The initial uptake of MoOCl4 with no inhibitor on bare Cu(111) vs. a-SiO$_2$ (4.1 OH/nm²) (at 10 Pa precursor) was studied in transition-state theory on optB88-vdW//r²SCAN+rVV10 (no better than guessing on published processes) (remark: r2SCAN+rVV10 missed its lab check on sticking probabilities; first steps on ideal surfaces, not a film's selectivity; one patch of a glass that a learned potential made; the limits are for a further step that takes 1 s or no time; the slab has a lower form; this approach missed its lab check on selectivity; uptake on Cu(111) may be too high), where its lower bound on the base-10 logarithm of the uptake rate on Cu(111) relative to SiO$_2$ at 550 °C equals -0.7 and its upper bound of log_10(r_Cu(111)/r_SiO$_2$), r = uptake rate, at 550 °C equals 2.4.